Relaxed structures from a DFT study of the aqueous cleavage of the Si-B bond of SiF3-BH3⁻ (a cluster model of boron-doped silicon) by HF; 3 further explicit waters

They can include metastable forms and fragments. Learned potentials proposed many of the starting structures.

The reactants' complex (1 B, 4 F, 10 H, 3 O and 1 Si atoms, charge -1, singlet), relaxed in B3LYP-D4 in a continuum of water:
19
pbc="F F F"
F 0.678 -1.522 1.012
Si 1.874 -0.491 0.566
F 3.051 -0.945 1.599
F 1.356 0.886 1.298
B 2.348 -0.4 -1.326
F -2.781 0.642 1.907
O -1.217 1.991 0.657
O -1.288 0.489 -1.568
O -2.102 -1.5 0.201
H 3.315 0.353 -1.414
H 2.634 -1.542 -1.678
H 1.397 0.037 -1.971
H -2.114 1.24 1.406
H -1.215 1.532 -0.232
H -0.326 1.824 1.013
H -1.597 -0.298 -1.056
H -0.363 0.285 -1.8
H -1.209 -1.716 0.521
H -2.443 -0.868 0.865

The products' complex (1 B, 4 F, 10 H, 3 O and 1 Si atoms, charge -1, singlet), relaxed in B3LYP-D4 in a continuum of water:
19
pbc="F F F"
F -2.47 0.364 2.157
Si -2.833 0.334 0.524
F -3.841 -0.925 0.744
F -3.09 0.287 -1.128
B 2.887 0.04 -0.547
F -3.479 1.825 0.611
O -0.013 -0.136 -1.988
O -1.171 0.105 0.216
O 0.714 0.009 1.859
H 2.167 1.037 -0.428
H 2.847 -0.645 0.488
H 2.492 -0.663 -1.492
H 4.055 0.381 -0.762
H -0.231 -0.967 -2.44
H 0.941 -0.213 -1.742
H -0.747 -0.005 -0.738
H -0.427 0.054 0.955
H 0.688 -0.778 2.427
H 1.511 -0.106 1.286

An intermediate (1 B, 4 F, 10 H, 3 O and 1 Si atoms, charge -1, singlet), relaxed in B3LYP-D4 in a continuum of water:
19
pbc="F F F"
F -0.083 1.491 -3.038
Si -0.482 1.194 -1.456
F -1.869 2.209 -1.628
F 0.867 -0.16 -1.593
B 0.316 2.066 0.15
F -1.522 -0.126 -1.39
O -1.472 -2.395 0.178
O 1.317 -0.183 2.234
O 1.036 -1.79 0.249
H -0.363 1.683 1.114
H 0.201 3.291 0.058
H 1.497 1.76 0.326
H 1.022 -1.117 -0.538
H -1.704 -3.201 -0.311
H -1.679 -1.653 -0.427
H 0.661 -0.336 2.933
H 1.012 0.63 1.769
H 0.081 -2.148 0.281
H 1.162 -1.216 1.091

An intermediate (1 B, 4 F, 10 H, 3 O and 1 Si atoms, charge -1, singlet), relaxed in B3LYP-D4 in a continuum of water:
19
pbc="F F F"
F 0.361 1.337 -0.947
Si 1.107 0.57 0.306
F 2.569 0.564 -0.489
F 0.884 -1.034 0.055
B 2.114 1.502 1.96
F -0.298 0.659 1.234
O -1.988 -2.133 -1.725
O -0.757 -0.114 -3.198
O -2.602 -0.75 0.572
H 3.296 1.732 1.879
H 1.495 1.787 2.957
H 1.557 2.107 0.999
H 1.97 0.257 1.787
H -2.197 -1.686 -0.868
H -1.339 -2.816 -1.499
H -0.356 0.442 -2.51
H -1.185 -0.845 -2.694
H -1.805 -0.261 0.856
H -2.828 -1.317 1.325
